First-principles data

YTaN2O (space group Ima2, No. 46) by GGA-PBEsol (remark: without LO-TO splitting) -> top zone-centre optical mode 911 cm^-1